Simulation summary

formula	system	functional	remark	initial-state part of the N 1s shift (relative to the substrate's own line) [eV]
TiN(111) with a complete NH monolayer at the would-be N positions	surface N atom (bonded to 2 H and 3 Ti; donating 2 H bonds to N; 0.2 Å above the adsorbate-free surface's top heavy atom) beside adsorbed atomic H, surface coverage 1.08 nm⁻²	r²SCAN ΔSCF on r²SCAN+rVV10 geometries	its lab check passed, but had no case like this; an idealized termination	-0.06